Computed values

r²SCAN+rVV10 gives YSb2 (Pnma) a resistivity × MFP, worst axis of 59.5 ×10⁻¹⁶ Ω m².
DFT-r2SCAN predicts that Fe2ZrSiC (Cmcm) has a resistivity × MFP, worst axis of 31.3 ×10⁻¹⁶ Ω m².
DFT-r2SCAN predicts that Zn3Ni4Mn (R-3m) has a resistivity × MFP, worst axis of 12.2 ×10⁻¹⁶ Ω m² and a spin polarization of the current of 73 %.
DFT-r2SCAN predicts that Sn3Cu2La3 (Cmcm) has a resistivity × MFP, worst axis of 56.3 ×10⁻¹⁶ Ω m².
DFT-r2SCAN predicts that MoTa4Ti (C2/m) has a resistivity × MFP, worst axis of 10.0 ×10⁻¹⁶ Ω m².
DFT-r2SCAN predicts that SrMo2Ge2C (P4/mmm) has a resistivity × MFP, worst axis of 59.3 ×10⁻¹⁶ Ω m².
DFT-r2SCAN predicts that Zn5Pt6Mg (Immm) has a resistivity × MFP, worst axis of 14.5 ×10⁻¹⁶ Ω m².
DFT-r2SCAN gives NbVW (P4/nmm) a resistivity × MFP, worst axis of 12.3 ×10⁻¹⁶ Ω m².